amorphous Ga2O3, Ga atom (bonded to 4 O; 3.60 Å from the defect) at an O vacancy (charge +2; the missing O was bonded to 3 Ga; nearest metals Ga at 1.8 Å, Ga at 2.5 Å, Ga at 2.5 Å, Ga at 2.5 Å and Ga at 3.1 Å) | r²SCAN (remark: not checked against measurements; a learned potential made the glass; includes a lasting rearrangement of the glass; without the cell's charged background, about 0.2 eV higher per unit of positive charge; with the core hole its sign may differ) | Ga 1s binding energy shift without final-state effects, relative to the Ga average in the defect-free film 0.21 eV | initial-state gallium 1s core-electron binding energy minus that of the same atom without the defect 0.13 eV
a-Ga-Zn-O (cation ratio Ga:Zn = 2:1), Ga atom (bonded to 5 O; 3.65 Å from the defect) at an O vacancy holding one H (charge +1; as H on metal; the missing O was bonded to 3 Ga; nearest metals Ga at 1.8 Å, Ga at 1.9 Å, Ga at 2.8 Å, Ga at 3.5 Å and Ga at 3.7 Å) | r²SCAN (remark: not checked against measurements; a learned potential made the glass; includes a lasting rearrangement of the glass; without the cell's charged background, about 0.2 eV higher per unit of positive charge; with the core hole its sign may differ) | Ga 1s binding energy shift without final-state effects, relative to the Ga average in the defect-free film -0.16 eV | initial-state gallium 1s core-electron binding energy minus that of the same atom without the defect 0.22 eV
a-Ga-Zn-O (cation ratio Ga:Zn = 1:2), Ga atom (bonded to 4 O; 3.89 Å from the defect) at an O vacancy (charge +2; the missing O was bonded to 1 Ga and 3 Zn; nearest metals Zn at 2.3 Å, Zn at 2.8 Å, Zn at 3.3 Å, Zn at 3.3 Å and Zn at 3.6 Å) | r²SCAN (remark: not checked against measurements; a learned potential made the glass; includes a lasting rearrangement of the glass; without the cell's charged background, about 0.2 eV higher per unit of positive charge; with the core hole its sign may differ) | Ga 1s binding energy shift without final-state effects, relative to the Ga average in the defect-free film 0.13 eV | initial-state gallium 1s core-electron binding energy minus that of the same atom without the defect 0.19 eV
amorphous In-Ga-Zn oxide (In:Ga:Zn = 2:3:1), Ga atom (bonded to 4 O; 3.24 Å from the defect) at interstitial H (charge +1; as a hydroxyl; nearest metals Ga at 2.4 Å, Ga at 2.5 Å, Ga at 3.2 Å, Ga at 3.2 Å and In at 3.5 Å) | r²SCAN (remark: not checked against measurements; a learned potential made the glass; includes a lasting rearrangement of the glass; without the cell's charged background, about 0.2 eV higher per unit of positive charge; with the core hole its sign may differ) | Ga 1s binding energy shift without final-state effects, relative to the Ga average in the defect-free film 0.27 eV | initial-state gallium 1s core-electron binding energy minus that of the same atom without the defect 0.16 eV
amorphous phase of In-Ga-Zn-O with 3:2:1 cation stoichiometry, Ga atom (bonded to 4 O; 3.12 Å from the defect) at an O vacancy with one H 3.5 Å away (charge -1; as H on metal; the missing O was bonded to 1 Ga and 3 Zn; the metals nearest to the vacant site are Zn at 1.5 Å, Ga at 1.7 Å, Zn at 2.0 Å, In at 3.3 Å and Ga at 3.5 Å) | r²SCAN (remark: not checked against measurements; a learned potential made the glass; metals trap two of the electrons, and in HSE06 such forms are almost never as stable as charge +1; without the cell's charged background, about 0.2 eV higher per unit of positive charge; with the core hole its sign may differ) | Ga 1s binding energy shift without final-state effects, relative to the Ga average in the defect-free film -0.49 eV | initial-state gallium 1s core-electron binding energy minus that of the same atom without the defect -0.21 eV
a-In-Ga-O (cation ratio In:Ga = 3:1), Ga atom (bonded to 5 O; to 6 O without the defect; 2.27 Å from the defect) at an O vacancy (charge +2; the missing O was bonded to 2 In and 1 Ga; nearest metals In at 2.3 Å, Ga at 2.3 Å, In at 2.4 Å, Ga at 3.2 Å and In at 3.4 Å) | r²SCAN (remark: not checked against measurements; a learned potential made the glass; includes a lasting rearrangement of the glass; without the cell's charged background, about 0.2 eV higher per unit of positive charge; with the core hole its sign may differ) | Ga 1s binding energy shift without final-state effects, relative to the Ga average in the defect-free film 0.26 eV | initial-state gallium 1s core-electron binding energy minus that of the same atom without the defect 0.53 eV
a-Ga-Zn-O (cation ratio Ga:Zn = 5:1), Ga atom (bonded to 4 O; 3.96 Å from the defect) at an O vacancy with one H 2.2 Å away (charge -1; as H on metal; the missing O was bonded to 2 Ga and 1 Zn; the metals nearest to the vacant site are Ga at 1.4 Å, Ga at 1.6 Å, Zn at 2.4 Å, Ga at 2.7 Å and Zn at 3.1 Å) | r²SCAN (remark: not checked against measurements; a learned potential made the glass; metals trap two of the electrons; without the cell's charged background, about 0.2 eV higher per unit of positive charge; with the core hole its sign may differ) | Ga 1s binding energy shift without final-state effects, relative to the Ga average in the defect-free film 0.44 eV | initial-state gallium 1s core-electron binding energy minus that of the same atom without the defect 0.06 eV
amorphous In-Ga-Zn oxide (In:Ga:Zn = 1:4:1), Ga atom (bonded to 5 O; 2.56 Å from the defect) at interstitial H (charge -1; as a hydroxyl; nearest metals Ga at 2.4 Å, Ga at 2.6 Å, Zn at 2.7 Å, Ga at 2.8 Å and In at 3.0 Å) | r²SCAN (remark: not checked against measurements; a learned potential made the glass; it may ionize in a larger cell; metals trap two of the electrons, and in HSE06 such forms are almost never as stable as charge +1; without the cell's charged background, about 0.2 eV higher per unit of positive charge; with the core hole its sign may differ) | Ga 1s binding energy shift without final-state effects, relative to the Ga average in the defect-free film 0.38 eV | initial-state gallium 1s core-electron binding energy minus that of the same atom without the defect 0.01 eV
a-In-Ga-O (cation ratio In:Ga = 1:5), Ga atom (bonded to 4 O; 3.99 Å from the defect) at an O vacancy holding one H (charge +1; as H on metal; the missing O was bonded to 1 In and 2 Ga; nearest metals Ga at 2.0 Å, In at 2.1 Å, Ga at 3.0 Å, Ga at 3.1 Å and Ga at 3.6 Å) | r²SCAN (remark: not checked against measurements; a learned potential made the glass; without the cell's charged background, about 0.2 eV higher per unit of positive charge; with the core hole its sign may differ) | Ga 1s binding energy shift without final-state effects, relative to the Ga average in the defect-free film 0.52 eV | initial-state gallium 1s core-electron binding energy minus that of the same atom without the defect 0.04 eV
a-Ga-Zn-O (cation ratio Ga:Zn = 1:5), Ga atom (bonded to 4 O; 2.75 Å from the defect) at an O vacancy holding two H (charge +2; as one H on metal and a hydroxyl; the missing O was bonded to 2 Ga and 1 Zn; nearest metals Ga at 1.7 Å, Zn at 2.0 Å, Ga at 2.9 Å, Zn at 3.0 Å and Ga at 3.3 Å) | r²SCAN (remark: not checked against measurements; a learned potential made the glass; without the cell's charged background, about 0.2 eV higher per unit of positive charge; with the core hole its sign may differ) | Ga 1s binding energy shift without final-state effects, relative to the Ga average in the defect-free film -0.15 eV | initial-state gallium 1s core-electron binding energy minus that of the same atom without the defect 0.10 eV
a-Ga-Zn-O (cation ratio Ga:Zn = 1:1), Ga atom (bonded to 4 O; 2.50 Å from the defect) at interstitial H (charge -1; as a hydroxyl; nearest metals Zn at 2.4 Å, Ga at 2.5 Å, Ga at 2.6 Å, Zn at 2.6 Å and Ga at 2.9 Å) | r²SCAN (remark: not checked against measurements; a learned potential made the glass; metals trap two of the electrons; without the cell's charged background, about 0.2 eV higher per unit of positive charge; with the core hole its sign may differ) | Ga 1s binding energy shift without final-state effects, relative to the Ga average in the defect-free film 0.18 eV | initial-state gallium 1s core-electron binding energy minus that of the same atom without the defect -0.25 eV
amorphous phase of In-Ga-Zn-O with 2:1:1 cation stoichiometry, Ga atom (bonded to 4 O; 3.43 Å from the defect) at an O vacancy holding one H (charge -1; as H on metal; the missing O was bonded to 1 In, 1 Ga and 1 Zn; nearest metals Ga at 1.5 Å, In at 1.9 Å, Zn at 2.4 Å, Ga at 3.4 Å and Ga at 3.6 Å) | r²SCAN (remark: not checked against measurements; a learned potential made the glass; it may ionize in a larger cell; metals trap two of the electrons, and in HSE06 such forms are almost never as stable as charge +1; without the cell's charged background, about 0.2 eV higher per unit of positive charge; with the core hole its sign may differ) | Ga 1s binding energy shift without final-state effects, relative to the Ga average in the defect-free film 0.10 eV | initial-state gallium 1s core-electron binding energy minus that of the same atom without the defect 0.01 eV
amorphous In-Ga oxide (In:Ga = 1:2), Ga atom (bonded to 5 O and 1 H; to 5 O without the defect; 2.10 Å from the defect) at an O vacancy with two H 3.5 and 4.1 Å away (charge 0; as two H on metals; the missing O was bonded to 1 In and 2 Ga; the metals nearest to the vacant site are Ga at 2.0 Å, In at 2.0 Å, Ga at 2.3 Å, In at 3.0 Å and In at 3.5 Å) | r²SCAN (remark: not checked against measurements; a learned potential made the glass; with the core hole its sign may differ) | Ga 1s binding energy shift without final-state effects, relative to the Ga average in the defect-free film 0.26 eV | initial-state gallium 1s core-electron binding energy minus that of the same atom without the defect 0.03 eV
a-In-Ga-O (cation ratio In:Ga = 1:1), Ga atom (bonded to 4 O; 3.35 Å from the defect) at an O vacancy holding one H (charge -1; as H on metal; the missing O was bonded to 3 In and 1 Ga; nearest metals Ga at 1.5 Å, In at 2.4 Å, In at 2.4 Å, In at 2.5 Å and Ga at 3.6 Å) | r²SCAN (remark: not checked against measurements; a learned potential made the glass; it may ionize in a larger cell; metals trap two of the electrons, and in HSE06 such forms are almost never as stable as charge +1; without the cell's charged background, about 0.2 eV higher per unit of positive charge; with the core hole its sign may differ) | Ga 1s binding energy shift without final-state effects, relative to the Ga average in the defect-free film -0.01 eV | initial-state gallium 1s core-electron binding energy minus that of the same atom without the defect -0.15 eV
a-In-Ga-O (cation ratio In:Ga = 2:1), Ga atom (neighbours O at 1.90, 1.90, 1.90 and 1.95 Å; H at 1.72 Å; nearest metal Ga at 2.98 Å; 1.72 Å from the defect) at interstitial H (charge -1; as H on metal; nearest metals Ga at 1.7 Å, In at 1.9 Å, In at 2.9 Å, In at 3.2 Å and Ga at 3.6 Å) | r²SCAN (remark: not checked against measurements; a learned potential made the glass; usually not the lowest form at this charge; without the cell's charged background, about 0.2 eV higher per unit of positive charge; with the core hole its sign may differ) | Ga 1s binding energy shift without final-state effects, relative to the Ga average in the defect-free film 0.14 eV | initial-state gallium 1s core-electron binding energy minus that of the same atom without the defect -0.02 eV
amorphous In-Ga-Zn oxide (In:Ga:Zn = 1:2:1), Ga atom (bonded to 4 O; 3.83 Å from the defect) at an O vacancy holding two H (charge +2; as one H on metal and a hydroxyl; the missing O was bonded to 2 In, 1 Ga and 1 Zn; nearest metals Zn at 2.0 Å, In at 2.2 Å, In at 2.3 Å, Ga at 2.5 Å and In at 3.4 Å) | r²SCAN (remark: not checked against measurements; a learned potential made the glass; without the cell's charged background, about 0.2 eV higher per unit of positive charge; with the core hole its sign may differ) | Ga 1s binding energy shift without final-state effects, relative to the Ga average in the defect-free film -0.44 eV | initial-state gallium 1s core-electron binding energy minus that of the same atom without the defect -0.24 eV